Task: estimate the rVV10 result for orthorhombic Au2 Zn1 (space group Cmc2_1).
Answer: theoretical band gap 0.00 eV

Task: estimate the HSE result for hexagonal Te1 Zn1 (space group P6_3mc) (at 2 GPa).
Answer: theoretical smallest direct gap 2.374 eV
In experiments on Te1 Zn1 (F-43m) at ambient pressure, the band gap is 2.2 eV (approximate).

Q: What does GGA-PBEsol give for hexagonal Ag1 Ti1 Zn1 (space group P-6m2) (with the lattice vectors of HfAgZn)?
A: The density of states within about 0.2 eV of the Fermi level is 0.877 states/eV per atom and the mean Fermi velocity is 3.009 10⁵ m/s.

Q: What does PBE0 give for monoclinic Cu2 Ge1 O3 (space group Cc)?
A: The theoretical band gap is 2.29 eV.

Task: estimate the vdW-DF2 result for monoclinic Se3 Sn2 Te1 Zn2 (space group Cm).
Answer: volume 33.4 Å³ per atom

Task: estimate the SevenNet-0 (machine-learned potential) result for tetragonal Cu1 La2 Li1 O2 S2 (space group P-4m2).
Answer: elastic constant C44 32.75 GPa, Poisson's ratio (Hill average) 0.287, longitudinal speed of sound in a polycrystal 4.830 km/s, transverse speed of sound in a polycrystal 2.642 km/s and elastic Debye temperature 339.1 K

Q: What does r2SCAN+D3(BJ) give for Cs5H4F (space group R-3m)?
A: The static dielectric constant is 8.3.

Task: estimate the HSE result for monoclinic Ba1 Cu2 Sn2 (space group C2/m).
Answer: theoretical band gap 0.00 eV

Q: What does r²SCAN give for monoclinic Ag2 I4 In1 Na1 (space group P2/m)?
A: The mean electron effective mass is 0.32 electron masses.

Task: estimate the r²SCAN result for orthorhombic Cs1 Li4 Rb1 Sb2 (space group Pmm2).
Answer: mean electron effective mass 0.27 electron masses

Q: What does WC give for tetragonal Ag1 Au1 Pt1 Ti1 (space group I-4m2)?
A: The density of states within about 0.2 eV of the Fermi level is 1.028 states/eV per atom and the mean Fermi velocity is 1.537 10⁵ m/s.

Task: estimate the HSE12s result for Ta5Si (space group P2/m) (remark: doubtful).
Answer: density of states within about 0.4 eV of the Fermi level 0.566 states/eV per atom

Q: What does r²SCAN give for monoclinic Ag4 Ca3 Sr3 Zn2 (space group C2/m)?
A: The theoretical band gap is 0.00 eV.

Task: estimate the PET-OMat-S (machine-learned potential) result for cubic Co1 Fe2 Si1 (space group F-43m) (with the lattice vectors of Fe2CoGe) (remark: without LO-TO splitting).
Answer: highest zone-center phonon frequency 283 cm⁻¹

Q: What does HSE give for tetragonal Au1 Mo1 Pt2 (space group P4/mmm)?
A: The formation energy is -0.25 eV per atom.

Task: estimate the GGA-PBEsol result for rhombohedral Au1 Cr1 S2 (space group R-3m).
Answer: net magnetic moment 0.00 μB per atom